RhCo(0 0 1) slab (#12), 4.3 Å film; DFT-PBEsol; surface energy γ 2.7 J/m2
BaNiSi(0 0 1) slab (#64), 15.0 Å film; DFT-r2SCAN; mean nearest-neighbour (NN) spacing 2.574 angstrom; film thickness (nucleus to nucleus) 13.64 angstrom; smallest interatomic separation 2.129 angstrom
Ti3Mn5In (Imm2); DFT-PBEsol (remark: doubtful: the cell and its end members may not have kept one structure); ΔE_mix vs. I4/mmm Ti8In and I4/mmm Mn8In -139.6 meV atom⁻¹
CsRb4I5 (Immm), (100) surface, 7.8 Å film; DFT-HSE06; calculated minimum vertical band gap 4.095 eV
Pd2Te3 (#167); MS-PBEl; density of states within about 0.4 eV of the Fermi energy 0.500 states/eV per atom
1T-hafnium diselenide, I_Se center, 1 in 18; SCAN+rVV10; substitution energy 0.6 eV
RhPt5In2 (#55), Co_Rh center, 1 in 4; DFT-r2SCAN; density of states within about 0.4 eV of the Fermi energy 0.675 states/eV per atom; spin polarization near E_F 0.60 %; cell spin magnetic moment 2.398 μB; largest atomic spin magnetic moment 2.177 μB
Nb2CuC(11-20) slab (#194), 6.2 Å film; DFT-r2SCAN; calculated VBM–CBM gap 0.0 eV
Ti2Ru (Cmcm); r2SCAN+D3(BJ)-ATM; ΔH_f -0.6 eV atom⁻¹
TaWSe3Te (#44), neutral Va_Se center (site 2 of 3), 24-atom cell, from the pure elements; r2SCAN+rVV10; E_f 3.6 eV
Sc3RhAl3Si2 (#189); DFT-HSE06; density of states within about 0.2 eV of the Fermi energy 0.249 states/eV per atom
V7W6 (R-3m); PET-OMat-S (machine-learned potential); cell volume per atom 15 Å3/atom